Computed values

r2SCAN run on LaAs5 in P21/m, No. 11, neutral vacant La site (VLa), supercell of 36 atoms finished: average outward displacement of the defect's nearest neighbors = -0.002 Å, largest displacement of a host atom = 0.251 Å
PBEsol run on CsNa5Bi2 in P3m1, neutral Na vacancy (next to 4 Bi, 1 Cs and 6 Na), 32-atom cell finished: average outward displacement of the defect's nearest neighbors = -0.179 Å, largest displacement of a host atom = 0.691 Å
PBEsol run on AlGaIr4Fe2 in P4/mmm, No. 123, neutral Ga-on-Ir antisite defect (GaIr), supercell of 32 atoms finished: average outward displacement of the defect's nearest neighbors = 0.017 Å, largest displacement of a host atom = 0.077 Å
r2SCAN+D3(BJ) run on MoWSn2S8 in P3m1, No. 156, neutral vacant Sn site (VSn) (site 1 of 2), supercell of 36 atoms finished: average outward displacement of the defect's nearest neighbors = -0.145 Å, largest displacement of a host atom = 0.163 Å
r2SCAN run on SnSTe in R3m, No. 160, neutral Sn-on-Te antisite defect (SnTe) (3-fold site), supercell of 24 atoms finished: average outward displacement of the defect's nearest neighbors = 0.062 Å, largest displacement of a host atom = 0.230 Å
r2SCAN run on Pt2MgSi2 in C2/m, No. 12, neutral vacant Pt site (VPt), supercell of 30 atoms finished: average outward displacement of the defect's nearest neighbors = 0.007 Å, largest displacement of a host atom = 0.495 Å
r2SCAN run on SnNiRhLaSb in P4/nmm, No. 129, neutral Rh-on-Sn antisite defect (RhSn), supercell of 30 atoms finished: average outward displacement of the defect's nearest neighbors = -0.036 Å, largest displacement of a host atom = 0.121 Å
r2SCAN run on AlIn6P6As in R3m, No. 160, neutral vacant In site (VIn) (site 4 of 6), supercell of 42 atoms finished: average outward displacement of the defect's nearest neighbors = -0.119 Å, largest displacement of a host atom = 0.193 Å
r2SCAN run on Rh8La3Sr in R3m, No. 160, neutral vacant La site (VLa) (next to 4 La and 12 Rh), supercell of 36 atoms finished: average outward displacement of the defect's nearest neighbors = -0.084 Å, largest displacement of a host atom = 0.589 Å
r2SCAN run on ordered Ge0.4375Si0.5625 in Cm, No. 8, neutral vacant Si site (VSi) (site 7 of 9), supercell of 48 atoms finished: average outward displacement of the defect's nearest neighbors = -0.177 Å, largest displacement of a host atom = 0.375 Å
r2SCAN run on Ga4Pd3IrCa2 in P-4m2, No. 115, neutral Ir-on-Pd antisite defect (IrPd) (4-fold site), supercell of 30 atoms finished: average outward displacement of the defect's nearest neighbors = -0.029 Å, largest displacement of a host atom = 0.045 Å
r2SCAN run on AlNiRu2Ti2 in P3m1, No. 156, neutral Al-on-Ti antisite defect (AlTi) (next to 3 Al, 3 Ni, 5 Ru and 3 Ti), supercell of 36 atoms finished: average outward displacement of the defect's nearest neighbors = -0.007 Å, largest displacement of a host atom = 0.027 Å
r2SCAN run on Ga4InBAs6 in P-4m2, No. 115, neutral vacant As site (VAs) (next to 2 B and 2 Ga), supercell of 24 atoms finished: average outward displacement of the defect's nearest neighbors = 0.034 Å, largest displacement of a host atom = 0.476 Å
r2SCAN run on Co7Ta in Fm-3m, No. 225, neutral Co-on-Ta antisite defect (CoTa), supercell of 32 atoms finished: average outward displacement of the defect's nearest neighbors = -0.065 Å, largest displacement of a host atom = 0.065 Å
r2SCAN run on Ga2ScYN4 in P2/m, No. 10, neutral vacant N site (VN) (next to 3 Ga, 1 Sc and 2 Y), supercell of 32 atoms finished: average outward displacement of the defect's nearest neighbors = 0.009 Å, largest displacement of a host atom = 0.474 Å
r2SCAN run on MgIr2In in Fm-3m, neutral In vacancy, 32-atom cell finished: average outward displacement of the defect's nearest neighbors = -0.104 Å, largest displacement of a host atom = 0.104 Å